## Ti4VGe3 [I4/mcm], (100) surface, 9.9 Å film
PBEsol results
surface energy per unit area: 2.42 J/m2

## HfZrSnN [P-6m2], neutral antisite Sn on the Zr sublattice, 32-atom cell, from the pure elements
r2SCAN results
remark: doubtful
formation energy E_f: 4.19 eV

## AsO2, P substituting for O (site 1 of 3) in a sheet, 1 in 16
optPBE-vdW results
remark: doubtful
electron affinity: 6.51 eV

## cobalt(II) pyroarsenate (Co2As2O7) [P1], neutral As vacancy (site 1 of 2), 33-atom cell
PBEsol results
remark: not the ground state
average displacement of first-nearest-neighbor atoms away from the defect site: 0.091 angstrom
largest displacement magnitude among host-lattice atoms: 0.873 angstrom

## Mg2InCr3S8 [R-3m], Cl substituting for S (next to 3 Cr and 1 Mg), 1 in 16
r2SCAN results
remark: not the ground state
energy of substitution: 0.14 eV

## Mg2Ir2Si [C2/m], Ag substituting for Ir, 1 in 12
r2SCAN results
lattice constant a: 8.616 angstrom
b-axis lattice constant: 8.646 angstrom
lattice parameter c: 4.382 angstrom
average bond length at the dopant site (9 nearest neighbors): 2.804 angstrom
per-atom volume change ΔV/V_0: 0.560 %

## MnFe2PtNi2 [P4mm]
PBEsol results
remark: not the ground state
density of states within about 0.4 eV of the Fermi energy: 0.998 states/eV per atom
electron spin polarization in an energy window around E_F: -26.91 %
largest single-site spin moment (m_max): 3.237 Bohr magnetons

## ScHfCu, (100)-oriented film, about 8 Å thick, with Li for the outermost Cu
PBEsol results
electron spin polarization in an energy window around E_F: 0.83 %

## YFe4Ge2(100) surface [P42/mnm], 3.6 Å film
PBEsol results
surface energy per unit area: 2.03 J/m2

## Sn2PtS3Se3 [P3m1]
r²SCAN+rVV10 results
computed widest band gap in the vicinity of the Fermi level: 0.475 eV
computed energy gap between occupied and unoccupied states: 0.475 eV

## TaP [I41md], Br substituting for P, 1 in 18
HSE06 results
remark: doubtful: it includes the strain energy of another functional's geometry
energy of substitution: 3.57 eV

## orthorhombic yttrium nickelate
PBEsol+DMFT results
maximum dynamically screened moment of a d shell in the paramagnetic state: 0.656 Bohr magnetons
largest instantaneous d-electron local moment: 1.380 Bohr magnetons
mass enhancement m*/m: 2.836

## Ga4NP3 [R3m], Se substituting for P (site 2 of 3), 1 in 12
vdW-DF-C09 results
computed energy gap between occupied and unoccupied states: 0.000 eV

## TaWSe3Te [P3m1], neutral antisite Se on the Ta sublattice (next to 6 Se), 36-atom cell
OFR2 results
remark: doubtful: the cells may differ in a second way, such as a distortion that only some of them made, so their differences needn't come from the stated change
density of states within about 0.4 eV of the Fermi energy: 0.245 states/eV per atom

## CuBiSeTe [R-3m], atomically thin sheet, 2 layers
r²SCAN+rVV10 results
VBM depth below vacuum: 5.25 eV

## Co3AlSi5 [C2/c], (100) surface, 11.4 Å film
HSE06 results
remark: doubtful: it includes the strain energy of another functional's geometry
surface energy per unit area: 1.94 J/m2

## CsBiSTe(11-20) surface [R3m], 10.9 Å film
HLE17 results
electron affinity: 3.19 eV

## CrMn5Fe2 [I4/mmm], neutral Cr vacancy, 32-atom cell
r²SCAN+rVV10 results
remark: doubtful
electron spin polarization in an energy window around E_F: -35.39 %
net spin magnetic moment per cell: 79.41 Bohr magnetons
largest single-site spin moment (m_max): 3.625 Bohr magnetons

## NiSeS [R-3m], atomically thin sheet, 1 layer
HSE06+D3(BJ) results
density of states within about 0.2 eV of the Fermi energy: 0.325 states/eV per atom

## Ge3Te4 [C2/m]
PET-OMat-S (machine-learned potential) results
remark: without LO-TO splitting
highest Γ-point phonon frequency: 192 1/cm

## CeCu2Si2 [I4/mmm]
PBEsol results
density of states within about 0.2 eV of the Fermi energy: 1.423 states/eV per atom

## FeNi6Al [P4/mmm]
SOGGA11 results
net spin moment: 0.64 μB/atom

## Sc4RhInGa2(10-10) surface [R-3m], 5.5 Å film
HSE06 results
computed band gap: 0.00 eV

## gallium orthovanadate (GaVO4) [Cmcm], (110)-oriented surface, 4.6 Å film
HSE03 results
computed smallest direct gap: 3.760 eV